Simulation summary

Si(100)-(2×1):F with F–Si–Si–F dimers, Al atom (bonded to O and 2 C, and to F of the surface) of intact adsorbed AlMe2(OiPr), θ = 0.85 nm⁻² by r2SCAN on r2SCAN+rVV10 geometries (remark: at best metastable, as a reacted form is lower) -> Bader effective charge of aluminum in the ground state 2.35 e, Bader charge of Al with the core hole (hole charge included) 2.53 e, change in adsorbate Bader electron population from the ground state to the core-hole state (overestimates electron transfer) 0.15
HfS2 (P-3m1) with As on 2.08% of the S sites (6.2×10²⁰ cm⁻³), bulk layered crystal, periodic array of neutral dopants, at the undoped r2SCAN+rVV10 lattice, no spin-orbit coupling by HSE06 on r2SCAN+rVV10 geometries (remark: not checked against measurements; the valence band edge is ill-defined) -> theoretical mean energy of the lowest minority-spin As p level in the gap (above the valence band edge) 0.040 eV, theoretical bottom of the lowest minority-spin As p level in the gap (above the valence band edge) 0.02 eV, theoretical top of the lowest minority-spin As p level in the gap (above the valence band edge) 0.050 eV, filling of the lowest minority-spin As p level in the gap 100 %, share on As of the lowest minority-spin As p level in the gap 28 %
hydroxylated α-cristobalite SiO2(101) (4.9 OH/nm², single silanols), etch step (*O)3SiCl + HCl(g) + H2O(g) → (*O)2SiCl2 + *OH + H2O(g) (HCl breaking the Si-O back bond, with H2O as the proton's relay), in-plane cell area of 1.63 nm² by r2SCAN+rVV10 (remark: so low a frequency is only rough) -> lower limit of the transition-state imaginary vibrational frequency 193 cm⁻¹
monoclinic ZrO2 (space group P21/c), Ga on Zr's site next to N on O's site, charge +1, spin 1/2, on the O site with 3 Zr at a mean 2.09 Å, about C1 symmetry, nucleus: O with 3 Zr at 2.11 to 2.22 Å, 2.73 Å from the atom with the most spin by PBEsol on HSE06 geometries (remark: this charge is never the stable one) -> ¹⁷O Fermi contact term -4.79 MHz, A_dip(¹⁷O) (A∥ = A_iso + 2A_dip) -4.85 MHz, electric quadrupole interaction constant eQV_zz/h of O-17 -0.24 MHz, spin density integrated over the atom's Voronoi cell 0.029 electrons
gaseous HfCp2H2, name: bis(cyclopentadienyl)dihydridohafnium by binary-encounter-Bethe (BEB) theory on G0W0 levels//ωB97X-D3(BJ) (remark: not checked against measurements) -> electron-impact total ionization cross section (TICS) at 10 eV 0.701 Å², electron-impact total ionization cross section (TICS) at 12 eV 2.83 Å², electron-impact total ionization cross section (TICS) at 15 eV 6.44 Å², electron-impact total ionization cross section (TICS) at 20 eV 12.9 Å², electron-impact total ionization cross section (TICS) at 30 eV 21.9 Å², electron-impact total ionization cross section (TICS) at 50 eV 28.7 Å²
amorphous indium-zinc oxide (1:3 In:Zn), 54 Zn atoms, quenched sample no. 5, free of defects by HSE06 on r2SCAN geometries (remark: such values missed their lab check; a learned potential made the glass) -> mean absolute C_Q(⁶⁷Zn) (all sites) 21.0 MHz, mean zinc-67 quadrupolar coupling magnitude C_Q for the 49 atoms with 4 oxygen nearest neighbours 21.8 MHz, mean zinc-67 quadrupolar coupling magnitude C_Q for the 4 atoms with 5 oxygen nearest neighbours 13.7 MHz
the reaction SiI3CH3* → SiI2CH3* + I* on Si/Ti-terminated Ti5Si3(0001) by RPBE//rev-vdW-DF2 (remark: not checked against measurements; the program warned about an electronic state) -> reaction energy with each species adsorbed separately -2.98 eV
monoclinic HfO2 (space group P21/c), Sc_{Hf}–Y_{Hf} pair, charge -1, spin 1/2, about C1 symmetry, nucleus: Hf with 7 O at 2.03 to 2.22 Å, 2.22 Å from the atom with the most spin by r2SCAN on HSE06 geometries (remark: this charge is never the stable one) -> spin density integrated over the atom's Voronoi cell -0.011 electrons
O vacancy with added Cl near the interface of HfO2/SiO2 on Si(001), d = 0.1 Å from interface 1 (upper Si(001)/a-SiO2 interface) into amorphous SiO2 by HISS (remark: one site in one model; one charge is only metastable; the passivant doesn't stay bonded at the defect; its depth differs with its charge; the same calculation in HSE06 missed its lab check) -> ε(+1/-1) − E_VBM, Si -0.41 eV
transformation of S(O)2(OH)(OOH) plus SiH(OH)(SiH3)2 into H2SO4 plus Si(OH)2(SiH3)2 under aqueous conditions, purely implicit solvation in pure water, undissociated molecules at 1 M by DLPNO-CCSD(T)/CBS//B3LYP-D4 plus ωB97M-V/SMD solvation (remark: checked against only a few measurements) -> G(products) − G(reactants) at 25 °C -461.5 kJ/mol
hydroxylated wurtzite ZnO(0001), with 5.6 bridging OH per nm², ordered monolayer of the aminosilane C8H21NSi (O-H* + R-SiMe2(NMe2) → O-SiMe2R* + HNMe2, R = butyl), coverage 2.77 molecules nm⁻², 1 per surface cell by rev-vdW-DF2 (remark: not checked against measurements; the polar slab has an unscreened field) -> reaction energy per molecule relative to the uncoated surface and gas-phase molecules (negative = favorable) -1.13 eV, reaction energy per unit area relative to the uncoated surface and gas-phase molecules (negative = favorable) -3.1 eV/nm²
a-Si3N4 with NH2 and NH (reconstructed) + 3.4 HF nm⁻², recoil ejection of SiF(NH2) from the surface, single trajectory, recoil energy 14.58 eV, whole SiF(NH2) group kicked along the outward surface normal, 2 Si–N bonds to the surface, group's Si atom 2.02 Å below the topmost atom, 1.16 nm² cell, 0 K by r2SCAN molecular dynamics (remark: a learned potential made the glass) -> force on SiF(NH2) at 8.08 fs (positive back toward the surface) 7.47 eV/Å, force on SiF(NH2) at 16.67 fs (positive back toward the surface) 8.25 eV/Å, force on SiF(NH2) at 29.27 fs (positive back toward the surface) 7.52 eV/Å, force on SiF(NH2) at 47.19 fs (positive back toward the surface) 3.33 eV/Å, force on SiF(NH2) at 81.17 fs (positive back toward the surface) 0.23 eV/Å, force on SiF(NH2) at 119.64 fs (positive back toward the surface) 0.05 eV/Å
atomic H adsorbed on Ru(0001) precovered with 1.9 cod per nm², 1.59 nm² cell, cod: 1,5-cyclooctadiene by r2SCAN+rVV10//rev-vdW-DF2 (remark: the same calculation in rev-vdW-DF2 missed its lab check on clean surfaces) -> formation energy referenced to gas-phase H2 -0.57 eV
(111) BaF2 surface, reaction Ba* + 2 F* + CH3OH(g) → Ba vacancy + BaF(OCH3)(g) + HF(g) at a top Ba atom (originally bonded to 7 F), cell area 1.48 nm² by r2SCAN+rVV10 (remark: this method missed its lab check on which materials etch) -> overall energy of reaction per atom etched 6.75 eV
reaction AlBr* → Al* + Br* on Al-terminated D023-ZrAl3(110) by r2SCAN+rVV10//rev-vdW-DF2 (remark: the same calculation in rev-vdW-DF2 missed its lab check) -> activation energy from the adsorbed reactant 0.36 eV, transition-state level on the energy profile, with the gas-phase reactant as zero -2.02 eV
amorphous indium-gallium oxide (1:2 In:Ga), O atom (neighbours Ga at 1.91 Å (which has 4 O), Ga at 1.96 Å (5 O), In at 2.15 Å (4 O); 5.92 Å from the defect) at an O vacancy holding one H (charge 0; as H on metal; the missing O was bonded to 3 Ga; nearest metals Ga at 1.6 Å, Ga at 2.2 Å, Ga at 2.6 Å, Ga at 2.8 Å and Ga at 3.1 Å) by HSE06 on r2SCAN geometries (remark: a learned potential made the glass; this form is never the stable one in HSE06) -> s-orbital spin population in the atom's PAW sphere 0.006 electrons, p-orbital spin population in the atom's PAW sphere 0.065 electrons